First-principles data

We ran B2GP-PLYP-D3(BJ)//ωB97X-D3(BJ) on gaseous NbO2⁻ (singlet, anion of: niobium dioxide) and found that its ΔE(singlet → triplet) excluding zero-point energy is 0.25 eV. We ran r2SCAN-D4//ωB97X-D3(BJ) on gaseous RhOF2⁺ (singlet, cation of: difluorooxorhodium) (remark: a ground state's spin is unsure) and found that its ΔE(singlet → triplet) excluding zero-point energy is 0.03 eV and its quintet-state electronic energy relative to the singlet state is 0.45 eV. When gaseous ZrCpMe2⁻ (singlet, anion of: (cyclopentadienyl)dimethylzirconium) is calculated with r2SCAN-D4//ωB97X-D3(BJ) (remark: a ground state's spin is unsure), the ΔE(singlet → triplet) excluding zero-point energy is -0.16 eV. When gaseous PtBr3⁺ (singlet, cation of: platinum tribromide) is calculated with B2GP-PLYP-D3(BJ)//ωB97X-D3(BJ), the ΔE(singlet → triplet) excluding zero-point energy is 0.42 eV. We ran PBE0-D3(BJ)//ωB97X-D3(BJ) on gaseous Pd(O2CH)⁺ (singlet, cation of: (formato)palladium) and found that its ΔE(singlet → triplet) excluding zero-point energy is 0.23 eV. We ran B2GP-PLYP-D3(BJ)//ωB97X-D3(BJ) on gaseous RuCl2Br2 (name: dibromodichlororuthenium) and found that its ΔE(singlet → triplet) excluding zero-point energy is 0.32 eV and its quintet-state electronic energy relative to the singlet state is 0.33 eV. We ran PBE0-D3(BJ)//ωB97X-D3(BJ) on gaseous AsF2⁻ (singlet, anion of: arsenic difluoride) and found that its ΔE(singlet → triplet) excluding zero-point energy is 0.24 eV. We ran PBE0-D3(BJ)//ωB97X-D3(BJ) on gaseous Ti(OEt)3⁻ (singlet, anion of: triethoxotitanium) and found that its ΔE(singlet → triplet) excluding zero-point energy is 0.11 eV. When gaseous WF3Cl (name: chlorotrifluorotungsten) is calculated with B2GP-PLYP-D3(BJ)//ωB97X-D3(BJ) (remark: a ground state's spin is unsure), the ΔE(singlet → triplet) excluding zero-point energy is 0.16 eV. When gaseous Hf(EtCp)(NMe2)2⁻ (singlet, anion of: bis(dimethylamido)(ethylcyclopentadienyl)hafnium) is calculated with ωB97M-V//ωB97X-D3(BJ) (remark: more diffuse functions might bind the anion more), the ΔE(singlet → triplet) excluding zero-point energy is 0.40 eV. When gaseous IrOF (name: fluorooxoiridium) is calculated with ωB97M-V//ωB97X-D3(BJ), the ΔE(singlet → triplet) excluding zero-point energy is 0.55 eV. When gaseous P(NMe2) (name: (dimethylamido)phosphorus) is calculated with r2SCAN-D4//ωB97X-D3(BJ), the ΔE(singlet → triplet) excluding zero-point energy is 0.02 eV. When gaseous PdCp(NH2) (name: amido(cyclopentadienyl)palladium) is calculated with r2SCAN-D4//ωB97X-D3(BJ), the ΔE(singlet → triplet) excluding zero-point energy is 0.08 eV. We ran B2GP-PLYP-D3(BJ)//ωB97X-D3(BJ) on gaseous Rh(Me-amd) (name: (N,N'-dimethylacetamidinato)rhodium) (remark: a ground state's spin is unsure; spin-contaminated) and found that its ΔE(singlet → triplet) excluding zero-point energy is 0.06 eV. We ran ωB97M-V//ωB97X-D3(BJ) on gaseous HfBr(NMe2) (name: bromo(dimethylamido)hafnium) (remark: the spin-orbit correction may lower a closed shell slightly too much) and found that its ΔE(singlet → triplet) excluding zero-point energy is 0.66 eV. When gaseous WSF2 (name: difluorosulfidotungsten) is calculated with ωB97M-V//ωB97X-D3(BJ), the ΔE(singlet → triplet) excluding zero-point energy is 0.28 eV.